Crystal  Symmetry  System  Theory  Result
rhombohedral GaMo₈Hf  R-3m, no. 166  compare: mixture  RPBE  V0 (RPBE) 16.39 Å^3/atom; E_form (GGA-RPBE) -0.037 eV per atom
monoclinic ZnNa₂SiS₄  Pc, no. 7  -  GGA-PBEsol  mean atomic volume 22 Å^3/atom